Calculated properties

According to RPBE ΔSCF on r2SCAN+rVV10 geometries, a Cr atom (in C4CrO4; bonded to 4 C, and to 3 Ir of the surface) of reacted Cr(CO)6 (split into C4CrO4 (on Ir), CO2 (with O from the slab, with no bond to the surface) and CO (on Ir)) on Ir(111) slab with a p(2×2) array of O adatoms in threefold fcc positions (¼ monolayer) (adsorbed at a surface density of 0.98 × 10¹⁴ per cm²) (remark: not checked against measurements; other products may be lower; less sure for a transition metal in a compound) has a core-level Cr 2p3/2 binding-energy shift (relative to Cr bonded to 6 C in gaseous Cr(CO)6, after adding the adsorbate-free surface's work function) of -2.01 eV.